Computed values

A Ga atom (neighbours O at 1.81, 1.83 and 1.94 Å; H at 1.58 Å; nearest metal Zn at 3.06 Å; 1.58 Å from the defect) at an O vacancy holding one H (charge -1; as H on metal; the missing O was bonded to 1 In, 1 Ga and 1 Zn; nearest metals Zn at 1.6 Å, Ga at 2.0 Å, In at 2.5 Å, Ga at 3.2 Å and Zn at 3.7 Å) in low-density non-crystalline InGaZnO4 (mass density 4.75 g/cm³) was studied in r2SCAN ΔSCF (remark: not checked against measurements; a learned potential made the glass; metals trap two of the electrons, and in HSE06 such forms are almost never as stable as charge +1; without the cell's charged background, about 0.2 eV higher per unit of positive charge), where its Ga 2p core-level binding energy shift relative to the Ga average in the defect-free film equals -0.02 eV.
Within r2SCAN ΔSCF on HSE06 geometries, a Ga atom (bonded to 4 O at 1.77 to 2.08 Å; 5.0 Å from the defect's centre; 0.1 Å into the β-Ga2O3 from the interface) at an O vacancy with added H (charge +3; 4.6 Å into the β-Ga2O3 from the interface) in a stack of a-Al2O3 on (-201)-oriented β-Ga2O3 (remark: atoms' shifts narrowly missed their lab check; one small model of the interface; the glass has partly ordered; includes a wider rearrangement of the stack; atoms move off their sites; the passivant doesn't stay bonded at the defect) is found to have a core-level Ga 2p binding-energy shift (relative to the mean line inside the β-Ga2O3 without the defect) of 1.18 eV.
β-gallium oxide (space group #12) (atom: Ga with 6 O at 1.94 to 2.08 Å) was studied in r2SCAN ΔSCF (remark: such values missed their lab check), where its ΔEB(Ga 2p) relative to the perfect-crystal Ga site average equals -0.04 eV.
A Ga atom (neighbours O at 1.83, 1.86, 1.87 and 1.89 Å; nearest metal Ga at 3.09 Å; 2.32 Å from the defect) at interstitial H (charge +1; as a hydroxyl; nearest metals Ga at 2.3 Å, Zn at 2.4 Å, Ga at 3.3 Å, Zn at 3.3 Å and Zn at 3.4 Å) in a-InGaZnO (In:Ga:Zn = 1:3:2) was studied in LAK ΔSCF on r2SCAN geometries (remark: not checked against measurements; a learned potential made the glass; without the cell's charged background, about 0.2 eV higher per unit of positive charge), where its Ga 2p core-level binding energy shift relative to the Ga average in the defect-free film equals 0.73 eV.
A Ga atom (neighbours O at 1.81, 1.84 and 1.85 Å; H at 1.73 Å; nearest metal Zn at 2.95 Å; 1.73 Å from the defect) at an O vacancy holding two H (charge +2; as one H on metal and a hydroxyl; the missing O was bonded to 1 In, 1 Ga and 2 Zn; nearest metals Ga at 1.9 Å, Zn at 2.0 Å, Zn at 2.2 Å, In at 3.1 Å and Ga at 3.5 Å) in a-InGaZnO (In:Ga:Zn = 1:3:6) was studied in HSE06 ΔSCF on r2SCAN geometries (remark: not checked against measurements; a learned potential made the glass; without the cell's charged background, about 0.2 eV higher per unit of positive charge), where its Ga 2p core-level binding energy shift relative to the Ga average in the defect-free film equals 0.44 eV.
Within HSE06 ΔSCF on r2SCAN geometries, a Ga atom (neighbours O at 1.84, 2.00, 2.00 and 2.05 Å; H at 1.64 Å; nearest metal In at 3.29 Å; 1.64 Å from the defect) at an O vacancy holding one H (charge -1; as H on metal; the missing O was bonded to 1 In and 2 Ga; nearest metals In at 1.5 Å, Ga at 1.7 Å, Ga at 2.7 Å, Ga at 3.5 Å and In at 3.7 Å) in indium gallium oxide (amorphous, 1 In per 1 Ga) (remark: not checked against measurements; a learned potential made the glass; metals trap two of the electrons, and in HSE06 such forms are almost never as stable as charge +1; without the cell's charged background, about 0.2 eV higher per unit of positive charge) is found to have a Ga 2p core-level binding energy shift relative to the Ga average in the defect-free film of 0.11 eV.
Within LAK ΔSCF on r2SCAN geometries, a Ga atom (with a share of the trapped electrons; neighbours O at 1.84, 1.88 and 2.00 Å; nearest metal Zn at 2.49 Å; 2.49 Å from the defect) at interstitial H (charge -1; as a hydroxyl; nearest metals Ga at 2.5 Å, Ga at 2.5 Å, Zn at 2.6 Å, Zn at 2.7 Å and Ga at 3.1 Å) in gallium zinc oxide (amorphous, 2 Ga per 1 Zn) (remark: not checked against measurements; a learned potential made the glass; metals trap two of the electrons, and in HSE06 such forms are almost never as stable as charge +1; includes a lasting rearrangement of the glass; without the cell's charged background, about 0.2 eV higher per unit of positive charge) is found to have a Ga 2p core-level binding energy shift relative to the Ga average in the defect-free film of -0.31 eV.
Within r2SCAN ΔSCF, a Ga atom (neighbours O at 1.85, 1.85 and 1.89 Å; H at 1.65 Å; nearest metal In at 3.33 Å; 1.65 Å from the defect) at an O vacancy holding one H (charge -1; as H on metal; the missing O was bonded to 2 In and 1 Ga; nearest metals In at 2.0 Å, In at 2.0 Å, In at 3.4 Å, In at 3.4 Å and In at 3.5 Å) in indium gallium oxide (amorphous, 3 In per 1 Ga) (remark: not checked against measurements; a learned potential made the glass; metals trap two of the electrons, and in HSE06 such forms are almost never as stable as charge +1; without the cell's charged background, about 0.2 eV higher per unit of positive charge) is found to have a Ga 2p core-level binding energy shift relative to the Ga average in the defect-free film of -0.01 eV.